1. monoclinic ZrO2 (#14), (N_O + Sc_Zr) complex, charge +1, spin 1/2, on the O site with 3 Zr at a mean 2.09 Å, about C1 symmetry, nucleus: Sc with 6 O at 2.06 to 2.27 Å and 1 N at 2.13 Å, part of the defect, 2.13 Å from the atom with the most spin: HSE06 (remark: transition-metal guests' couplings missed their lab check) a_iso(⁴⁵Sc) -6.73 MHz, b(⁴⁵Sc) (where A_∥ = a + 2b) 1.29 MHz